DFT results

[r2SCAN+D3(BJ)] ZrSnSe₄ (C2/m), nanosheet, 1 layer: calculated band gap = 0.00 eV